Within DFT (LDA), a two-dimensional crystal of Ca1 Cl2 O2 Pb2 is found to have an ionization potential (IP) of 6.41 eV. Within r²SCAN+D3(BJ), the (001) surface of HfS2 [Fd-3m] (10.2 Å film) is found to have an ionization potential (IP) of 6.09 eV. Within hybrid DFT (HSE06), the (10-10) surface of Ca2CdO3 [P-3m1] (11.7 Å film) is found to have an ionization potential (IP) of 4.00 eV. Within DFT (LDA), the Al6 As5 P1 (010) surface [Cm, No. 8] (12.0 Å film) is found to have an ionization potential (IP) of 5.58 eV. Within DFT (r2SCAN), the (100) surface of In2Ga3As2Sb3 [Imm2] (8.6 Å film) is found to have an ionization potential (IP) of 4.75 eV. Within DFT (r2SCAN), the Ag2 Mg1 S4 Ti1 (100) surface [I-4, No. 82] (11.3 Å film) is found to have an ionization potential (IP) of 6.21 eV. Within HISS, the Mo1 O6 Ti1 V1 (100) surface [P42nm, No. 102] (9.4 Å film) (remark: doubtful: this k-mesh is coarse for a metal) is found to have an ionization potential (IP) of 6.38 eV. the Ag2 O2 Pd1 (110) surface [C2/m, No. 12] (11.3 Å film) was studied in r²SCAN+rVV10, where its ionization potential (IP) equals 5.55 eV. Within DFT (PBEsol), the N2 S2 Se1 Y4 (010) surface [C2/m, No. 12] (5.7 Å film) is found to have an ionization potential (IP) of 4.09 eV. the Br1 Cl3 Cs2 Sn1 (100) surface [I4mm, No. 107] (8.2 Å film) was studied in PBEsol+D3, where its ionization potential (IP) equals 4.52 eV. A two-dimensional crystal of GST124 [Pbam, No. 55] (1 layer) was studied in TASK, where its ionization potential (IP) equals 4.09 eV. Within DFT (PBEsol), the Hg1 Mg1 Se2 (110) surface [I-42d, No. 122] (10.6 Å film) is found to have an ionization potential (IP) of 5.80 eV. Within N12-SX, a two-dimensional crystal of Hf1 S6 Zr2 [R-3, No. 148] (2 layers) is found to have an ionization potential (IP) of 7.00 eV. The (0001) surface of Sr3IrN3 [P63/m] (10.5 Å film) was studied in DFT (r2SCAN), where its ionization potential (IP) equals 2.84 eV. Within HSE12s, the Ge2 Si1 (100) surface [P2/m, No. 10] (10.3 Å film, hydrogen-capped) is found to have an ionization potential (IP) of 5.03 eV. the Ba2 Hf1 O1 S3 (010) surface [Immm, No. 71] (10.0 Å film) was studied in hybrid DFT (HSE06), where its ionization potential (IP) equals 4.95 eV. the Al2 Ga1 Sb3 (010) surface [Cc, No. 9] (19.5 Å film) was studied in DFT (PBEsol), where its ionization potential (IP) equals 4.72 eV. Within DFT (PBEsol), the (100) surface of InGa3N4 [I-42m] (9.3 Å film) is found to have an ionization potential (IP) of 4.50 eV. Within DFT (PBEsol), a two-dimensional crystal of Pt3 S2 Se3 Te1 (remark: doubtful) is found to have an ionization potential (IP) of 5.43 eV. the As1 Br6 K1 Li2 (11-20) surface [R-3, No. 148] (13.4 Å film) was studied in HSE03, where its ionization potential (IP) equals 7.19 eV. Within DFT (PBEsol), the Cl1 Gd1 O3 Se1 (010) surface [Pnma, No. 62] (10.5 Å film) is found to have an ionization potential (IP) of 7.17 eV. The (100) surface of ramsdellite TiO2 [Pnma] (4.7 Å film) was studied in hybrid DFT (HSE06), where its ionization potential (IP) equals 9.17 eV. Measurements on TiO2 (phase not stated) find an ionisation energy of 7.3 eV. The (110) surface of thortveitite-type Sc2Ge2O7 [C2/m] (15.4 Å film) was studied in HSEsol, where its ionization potential (IP) equals 8.48 eV. Within hybrid DFT (HSE06), the Al1 N6 Sc2 Y3 (010) surface [C2/m, No. 12] (9.8 Å film) is found to have an ionization potential (IP) of 3.45 eV.